organosilicate glass (SiCOH) in porous form (methyl:Si = 2:3, cell formula Si<sub>27</sub>C<sub>18</sub>O<sub>45</sub>H<sub>54</sub>), reaction Si-CH3 + HCl → Si-Cl + CH4 of one molecule with one Si-CH3 bond, mean value for 3 representative bonds | PBE0-D3(BJ) on r²SCAN+rVV10 geometries (remark: barely checked against measurements; the glass is a bond-switching model; probably about 0.2 eV too low, to judge by coupled cluster on molecules) | transition-state energy (relative to the free gas and the empty glass): 1.73 eV | activation barrier (from the molecule's lowest state beside the bond): 2.09 eV
amorphous InGaZnO_x (In/Ga/Zn molar ratio 2/1/1), O atom (bonded to 2 In and 1 Ga; to 2 In and 2 Ga without the defect; 3.31 Å from the defect) at an O vacancy holding one H (charge -1; as H on metal; the missing O was bonded to 1 In, 1 Ga and 1 Zn; nearest metals Zn at 1.9 Å, In at 2.2 Å, Ga at 2.4 Å, Ga at 3.0 Å and Ga at 3.4 Å) | LAK on r²SCAN geometries (remark: such values missed their lab check; a learned potential made the glass; metals trap two of the electrons, and in HSE06 such forms are almost never as stable as charge +1; includes a lasting rearrangement of the glass) | quadrupole coupling C_Q of ¹⁷O: 3.76 MHz
O-deficient site (V_O) with 2 H added, close to the a-Al<sub>2</sub>O<sub>3</sub>/a-InGaZn<sub>4</sub>O<sub>7</sub> interface, distance from interface 1 into the amorphous Al<sub>2</sub>O<sub>3</sub>: 0.7 Å | HSE06 (remark: one site in one model) | net spin moment (charge state +1): 1 μB | largest Hirshfeld spin of one atom, on O (charge state +1): 0.73 μB
Si-doped m-Hf<sub>0.5</sub>Zr<sub>0.5</sub>O<sub>2</sub> (P21/c), 6.25 cat% Si, coherent with the (001) plane of the polar phase at 0% biaxial strain, in its own most stable orientation, one SQS supercell (Hf<sub>15</sub>Zr<sub>15</sub>Si<sub>2</sub>O<sub>64</sub>) | PBEsol (remark: not checked against measurements; the monoclinic phase is strongly distorted) | shortest edge of the pseudocubic cell: 5.018 Å | middle edge of the pseudocubic cell: 5.172 Å | longest edge of the pseudocubic cell: 5.283 Å
beta-Ga<sub>2</sub>O<sub>3</sub> (space group C2/m, monoclinic), Ni<sub>Ga</sub>, charge 0, spin 1/2, on the Ga site with 6 O at a mean 2.00 Å, about C1 symmetry, nucleus: O with 3 Ga at 1.88 to 2.12 Å and 1 Ni at 1.97 Å, 1.97 Å from the atom with the most spin | HSE06 | net p spin on the atom (in its PAW sphere): -0.006 electrons
HfSi (hafnium silicide) (space group Pnma, orthorhombic), (011) face, outer planes as cut: Si2/Si2/Hf2/Hf2 at depths of 0.0/0.7/1.5/2.2 Å, axes: 6.9 × 3.8 × 5.2 Å | r²SCAN+rVV10//rev-vdW-DF2 (remark: not checked against measurements) | work function: 5.2 eV
clean TiN(100), reaction Ru(tmm)(CO)3 → Ru(tmm)(CO)2* + CO* (Ru(tmm)(CO)3 = tricarbonyl(trimethylenemethane)ruthenium) at a full inhibitor layer of hexanethiol (bound by HexSH → C6H13S* + ½ H2; 5.6 per nm²), 1.78 nm² supercell | r²SCAN+rVV10 (remark: not checked against measurements; from a constrained structure, not a true saddle; other bonds change too) | transition-state energy (relative to the separated reactants): 6.92 eV | shift of the transition-state energy by the inhibitor (inhibited less uninhibited surface, each at its best site): 7.69 eV
gaseous MoO2(NEt2)⁺, singlet, cation of: (diethylamido)dioxomolybdenum | ωB97X-D3(BJ) | zero-point energy: 3.995 eV
AlH(CH<sub>3</sub>)<sub>2</sub>* + RhF<sub>6</sub>* → AlH(CH<sub>3</sub>)<sub>2</sub>F* + RhF<sub>5</sub>* on RhAl(110) (Al/Rh termination) | harmonic transition-state theory on RPBE//rev-vdW-DF2 (remark: a bond is so stretched that an adsorbate may be little more than its pieces; only an estimate, as no saddle converged) | log10 of the forward rate constant in s⁻¹ (200 °C, per site at unit coverages): 6.5 | log10 of the forward rate constant in s⁻¹ (300 °C, per site at unit coverages): 7.4 | log10 of the forward rate constant in s⁻¹ (400 °C, per site at unit coverages): 8.0
Si site occupied by Nb in a stack of amorphous SiO<sub>2</sub> between two Ru(0001) contacts with an extra 1.1 O per nm², 2.5 Å from the electrode's outer plane at interface 1, at a site bonded to 4 O, 10.5×10¹³ per cm² | PBEsol (remark: one site in one model; not checked against measurements) | formation energy at the electrode's Fermi level (against bcc Nb and Si): 0.04 eV
CH<sub>3</sub>C(C)OH adsorbate on Ru(0001) | optB88-vdW//rev-vdW-DF2 (remark: the same calculation in rev-vdW-DF2 missed its lab check) | formation energy (against CH4(g), H2O(g) and H2(g)): 2.18 eV
Cu(111) + 4.6 Br/nm² (adsorbed on the bare surface), removal of one surface atom as CuBr2(g), 0.66 nm² surface cell | r²SCAN+rVV10 (remark: not checked against measurements; an upper bound) | removal energy (at the easiest site found, with any ligands taken from the surface): 5.40 eV